Calculated properties

Within HSE06, vacancy–substitutional complex V_S–Al_W in a freestanding 2H-WS2 sheet (remark: such sites, shapes and spins missed their lab check) is found to have a distance from the Al atom to its nearest neighbour, S (charge +1) of 2.28 Å, a Bader charge of the Al atom (charge +1) of 2.34 e, a net spin moment (charge 0) of 1 μB, a distance from the Al atom to its nearest neighbour, S (charge 0) of 2.29 Å, a Bader charge of the Al atom (charge 0) of 2.35 e and a net spin moment (charge -1) of 0.0 μB.
The reaction Ge-S + H2 → Ge-H + H-S of one molecule with one Ge-S bond in GeS2 in non-crystalline form (at one 2.26 Å bond picked as typical, with the attacked Ge bonded to 4 S, and the leaving S to 2 Ge at an angle of 83° to the bond) was studied in r2SCAN+rVV10 (remark: this method missed its lab check on reaction energies; a learned potential made the glass), where its reaction energy (from the free gas and the empty glass, negative if favourable) equals 0.43 eV.
The platinum interstitial (Pt_i) in cubic strontium titanium oxide was studied in r2SCAN with HSE06 band edges + a polaron self-interaction correction (remark: a lower state may be missing; spin-orbit coupling matters here, and is left out; less sure for a partly filled d or f shell; the host's gap is unsure), where its transition level above valence band (+2/+1) equals 3.16 eV and its transition level below conduction band (+2/+1) equals 0.17 eV.
Within harmonic transition-state theory on optB88-vdW//rev-vdW-DF2, the reaction Ru(C6H6)(tmm)* → Ru(cyclo[CCHCHCHCHCH])(tmm)* + H* on Ru(0001) precovered with 7.5 CO per nm² (1.59 nm² cell, tmm: trimethylenemethane) (remark: the same calculation in rev-vdW-DF2 missed its lab check on clean surfaces' barriers; any barrier to entering the layer is left out; may be too fast, as any rise to the separated fragments isn't counted) is found to have a log10 of the reaction probability per collision from the gas (300 °C, if the layer doesn't block it) of 0.0.
the reaction Si3H8* + Cl* → SiH3SiH2SiH2* + HCl* on Si/Ti-terminated C54-TiSi2(131) (axes a < b < c) was studied in rev-vdW-DF2 (remark: this method missed its lab check; close to its periodic image, so may depend on the cell's size; a reactant or product has no intact minimum), where its activation barrier from the separately adsorbed reactants equals 2.14 eV.
Within PBEsol on HSE06 geometries, a Ga dangling bond (backed by three N) with Si in place of the Ga (charge +2; 1.3 Å into the GaN from the interface at the Ga face (0001) of GaN; nearest its centre are Si at 0.0 Å, N at 1.7 Å and N at 1.7 Å) in a stack of SiO2/GaN structure with polar interfaces (remark: atoms' shifts narrowly missed their lab check; one small model of the interface) is found to have an initial-state Ga 2p binding-energy shift caused by the defect (mean over 3 atoms 3.2 Å from the defect's centre, the higher in value of 2 sorts there) of 1.13 eV, an initial-state Ga 2p binding-energy shift caused by the defect (one atom 3.3 Å from the defect's centre, the lower in value of 2 sorts there) of 1.06 eV, an initial-state Ga 2p binding-energy shift caused by the defect (one atom 3.3 Å from the defect's centre, the higher in value of 2 sorts there) of 1.25 eV, an initial-state O 1s binding-energy shift caused by the defect (one atom 3.5 Å from the defect's centre) of 1.23 eV, an initial-state N 1s binding-energy shift caused by the defect (one atom 3.6 Å from the defect's centre) of 0.84 eV and an initial-state O 1s binding-energy shift caused by the defect (one atom 3.7 Å from the defect's centre) of 0.92 eV.
Cl diffusion toward the bulk at the Mo/Si-terminated (110) face of MoSi2 in its tetragonal form (1.9 Cl atoms/nm², from its most stable site on the surface to that 2.15 to 4.3 Å deep) was studied in BEEF-vdW + harmonic transition-state theory on rescaled rev-vdW-DF2 geometries and vibrations (remark: not checked against measurements; a lower route may have been missed; the saddle leads to a state with a displaced host atom), where its log10 of the rate constant in s⁻¹ (200 °C) equals -94.6, its log10 of the rate constant in s⁻¹ (300 °C) equals -76.1 and its log10 of the rate constant in s⁻¹ (400 °C) equals -63.1.
Within r2SCAN ΔSCF on r2SCAN+rVV10 geometries, a surface Ti atom (bonded to 5 O, and to O of the adsorbate; 2.6 Å below the adsorbate-free surface's top heavy atom) beside intact adsorbed MeOH on chlorinated rutile TiO2(110), with 2.6 terminal Cl and 2.6 bridging Cl per nm² (coverage 0.87 per nm²) (remark: its lab check passed, but had no case like this; the substrate's Ti line converged slowly; less sure for a transition metal in a compound) is found to have an initial-state part of the Ti 2p3/2 shift (relative to the substrate's own line) of 0.06 eV.